- Ti3Mn3InSb [Amm2, orthorhombic]: DFT-r2SCAN (remark: doubtful) DOS within ~0.2 eV of E_F 0.734 states/eV per atom, spin polarization near the Fermi level 1.39 %, max. atomic spin moment m_s 3.299 μB
- Nb3Ta3Al2 [R32], on the lattice of Nb3Mo3Al2: DFT-PBEsol DOS within ~0.2 eV of E_F 1.280 states/eV per atom
- ZrMoCu6 [Pmm2, orthorhombic]: LAK DOS within ~0.2 eV of E_F 0.365 states/eV per atom
- PdAu [R-3m], -1.2% uniaxial strain along [1-100]: DFT-PBE (remark: doubtful: the average over energy may be far from the value at the Fermi level itself, and can even change the other way) DOS within ~0.2 eV of E_F 0.659 states/eV per atom
- CoPt2Ni [Cm]: DFT-r2SCAN DOS within ~0.2 eV of E_F 0.903 states/eV per atom, average electron speed at the Fermi level 3.357 10⁵ m/s, spin polarization near the Fermi level -67.29 %, max. atomic spin moment m_s 2.083 μB
- BP [P-6m2, hexagonal], started as WC type: DFT (LDA) DOS within ~0.2 eV of E_F 0.297 states/eV per atom, average electron speed at the Fermi level 15.09 10⁵ m/s
- MgW [Cmmm, orthorhombic], -3% biaxial strain in the (010) plane: DFT-PBE DOS within ~0.2 eV of E_F 0.557 states/eV per atom, strain energy 26.50 meV/atom, average of the two in-plane principal stresses (tension taken as positive) -8.656 GPa
- B4N3As [Imm2, orthorhombic], on the lattice of B4N3P: DFT (LDA) DOS within ~0.2 eV of E_F 0.048 states/eV per atom
- ZrMoN2 [P-6m2, hexagonal], +2% biaxial strain in the (0001) plane: DFT-r2SCAN DOS within ~0.2 eV of E_F 0.208 states/eV per atom, average electron speed at the Fermi level 2.298 10⁵ m/s
- WSiC2 [P3m1]: DFT-PBEsol DOS within ~0.2 eV of E_F 0.337 states/eV per atom
- LiCu [R-3m], on the lattice of LiZn: DFT-PBE DOS within ~0.2 eV of E_F 0.359 states/eV per atom
- Pb2NbTiO6 [P4/mmm, tetragonal], +3.6% biaxial strain in the (110) plane, other dimensions held: DFT (LDA) (remark: doubtful: the k-mesh, or the interpolation on it, may be too coarse) DOS within ~0.2 eV of E_F 0.257 states/eV per atom